Computed values

According to LDA, a two-dimensional crystal of InGaSe$_2$ (space group #186) (number of layers: 3) (remark: doubtful) has an ionization energy of 5.17 eV.
At the PBEsol level, the (100) face of Co$_3$Pd$_4$ (space group #12) (thickness t = 10.5 Å) (remark: doubtful: it includes the strain energy of another functional's geometry) shows a surface energy σ of 2.10 J m-2.
According to r2SCAN, the (10$\bar{1}$0) face of dhcp Al (thickness t = 4.9 Å) has a vacuum work function of 4.17 eV. In the lab, Al (Fm-3m) shows a work function of 4.41 eV.
According to rev-vdW-DF2, the (11$\bar{2}$0) face of In$_5$P$_2$As$_3$ (space group #160) (thickness t = 6.5 Å) (remark: doubtful: it includes the strain energy of another functional's geometry) has a surface energy σ of 0.66 J m-2.
At the SevenNet-l3i5 (machine-learned potential) level, AlIn$_3$N$_4$ (space group #215) shows a V/N of 14.5 Å^3/atom.
At the r2SCAN level, the (100) face of PdNiGeSi (space group #31) (thickness t = 5.0 Å) shows an average DOS within approximately ±0.2 eV of the Fermi level of 0.356 states/eV per atom.
According to PBEsol, the (11$\bar{2}$0) face of CaIn$_2$P$_2$ (space group #194) (thickness t = 8.0 Å) has a computed band-gap energy of 0.33 eV.
According to PBE+D3(BJ), TiMoWReS$_8$ (space group #25) has a V/N of 17.1 Å^3/atom.
At the MACE-MPA-0 (machine-learned potential) level, lead incorporated on the aluminum sublattice in alpha-CaAlF$_5$ (substitution level 1/4) shows a substitution energy of 6.76 eV.
At the LDA level, N substituting for O (3-fold site) in Mg2C2O3Se3 (space group C2) (1 in 9) (remark: doubtful: it includes the strain energy of another functional's geometry) shows a substitution energy of 3.21 eV.
At the PBE level, lead incorporated on the gallium sublattice (next to 1 Al and 3 Se) in a sheet of Al$_4$Ga$_2$Te$_3$Se$_3$ (25% Pb substitution) (remark: doubtful) shows a vacuum work function of 4.51 eV.
At the SevenNet-l3i5 (machine-learned potential) level, Sr$_5$Ca$_3$ (space group #139) shows a V/N of 49.8 Å^3/atom.